Computed values

Ba2PdSi (R3m) | r2SCAN+rVV10 (remark: metallic, and in good metals electrons carry most of the heat) | bulk over shear modulus 3.04 | longitudinal sound speed 2.40 km/s | transverse sound speed 1.15 km/s | mean sound speed 1.29 km/s | Debye temperature 115 K | minimum lattice thermal conductivity 0.23 W/(m K)
La3BC3 (Cmcm) | DFT-r2SCAN | bulk over shear modulus 2.57 | longitudinal sound speed 4.91 km/s | transverse sound speed 2.49 km/s | mean sound speed 2.79 km/s | Debye temperature 314 K | minimum lattice thermal conductivity 0.79 W/(m K)
C14H9LaN2O10 (P-1) | r2SCAN+rVV10 | bulk over shear modulus 2.09 | longitudinal sound speed 4.63 km/s | transverse sound speed 2.50 km/s | mean sound speed 2.79 km/s | Debye temperature 390 K | minimum lattice thermal conductivity 1.2 W/(m K)
Mo2Pt9Zn (P4/mmm) | DFT-r2SCAN (remark: metallic, and in good metals electrons carry most of the heat) | bulk over shear modulus 2.63 | longitudinal sound speed 4.60 km/s | transverse sound speed 2.31 km/s | mean sound speed 2.59 km/s | Debye temperature 312 K | minimum lattice thermal conductivity 0.84 W/(m K)
YPd2In5 (Immm) | DFT-r2SCAN (remark: metallic, and in good metals electrons carry most of the heat) | bulk over shear modulus 3.13 | longitudinal sound speed 3.84 km/s | transverse sound speed 1.82 km/s | mean sound speed 2.05 km/s | Debye temperature 217 K | minimum lattice thermal conductivity 0.53 W/(m K)
Ca2Zn3Al5 (Ibam) | DFT-r2SCAN (remark: metallic, and in good metals electrons carry most of the heat) | bulk over shear modulus 1.52 | longitudinal sound speed 5.94 km/s | transverse sound speed 3.52 km/s | mean sound speed 3.90 km/s | Debye temperature 431 K | minimum lattice thermal conductivity 1.0 W/(m K)
PtSbAs (P2_13) | DFT-r2SCAN | bulk over shear modulus 1.61 | longitudinal sound speed 4.78 km/s | transverse sound speed 2.78 km/s | mean sound speed 3.09 km/s | Debye temperature 336 K | minimum lattice thermal conductivity 0.77 W/(m K)
Co(O2)F2 (P2/c) | r2SCAN+U+rVV10 | bulk over shear modulus 2.15 | longitudinal sound speed 3.60 km/s | transverse sound speed 1.93 km/s | mean sound speed 2.15 km/s | Debye temperature 269 K | minimum lattice thermal conductivity 0.73 W/(m K)
Ta4NiB (P4/mcc) | DFT-r2SCAN (remark: metallic, and in good metals electrons carry most of the heat) | bulk over shear modulus 1.74 | longitudinal sound speed 5.32 km/s | transverse sound speed 3.04 km/s | mean sound speed 3.37 km/s | Debye temperature 412 K | minimum lattice thermal conductivity 1.1 W/(m K)
LaPtGa2 (Cmcm) | DFT-r2SCAN (remark: metallic, and in good metals electrons carry most of the heat) | bulk over shear modulus 2.88 | longitudinal sound speed 3.99 km/s | transverse sound speed 1.94 km/s | mean sound speed 2.18 km/s | Debye temperature 235 K | minimum lattice thermal conductivity 0.57 W/(m K)
ScRhPtCu (Pmmm) | DFT-r2SCAN (remark: metallic, and in good metals electrons carry most of the heat) | bulk over shear modulus 2.33 | longitudinal sound speed 4.97 km/s | transverse sound speed 2.60 km/s | mean sound speed 2.91 km/s | Debye temperature 353 K | minimum lattice thermal conductivity 0.94 W/(m K)
FeCo4Al (C2/m) | DFT-r2SCAN (remark: metallic, and in good metals electrons carry most of the heat) | bulk over shear modulus 1.76 | longitudinal sound speed 6.40 km/s | transverse sound speed 3.64 km/s | mean sound speed 4.05 km/s | Debye temperature 535 K | minimum lattice thermal conductivity 1.5 W/(m K)
orthorhombic NdCoO3 (Pnma) | r2SCAN+U | bulk over shear modulus 1.90 | longitudinal sound speed 6.64 km/s | transverse sound speed 3.69 km/s | mean sound speed 4.11 km/s | Debye temperature 554 K | minimum lattice thermal conductivity 1.6 W/(m K)
Na3MnCr3S8 (R-3m) | DFT-r2SCAN | bulk over shear modulus 1.55 | longitudinal sound speed 5.75 km/s | transverse sound speed 3.39 km/s | mean sound speed 3.76 km/s | Debye temperature 421 K | minimum lattice thermal conductivity 0.99 W/(m K)
YAg3P2S8 (C2/c) | DFT-r2SCAN | bulk over shear modulus 3.31 | longitudinal sound speed 3.79 km/s | transverse sound speed 1.76 km/s | mean sound speed 1.98 km/s | Debye temperature 210 K | minimum lattice thermal conductivity 0.51 W/(m K)
vanadium pentoxide (P2_1/c) | r2SCAN+rVV10 | bulk over shear modulus 1.00 | longitudinal sound speed 4.71 km/s | transverse sound speed 3.08 km/s | mean sound speed 3.38 km/s | Debye temperature 437 K | minimum lattice thermal conductivity 1.1 W/(m K)